W (Im-3m), ordered La-for-W substitution (1 per 16 W sites), neutral W15La supercell, space group Pm-3m | GGA-PBEsol | mean lattice constant a (of the host's cell): 3.184 Å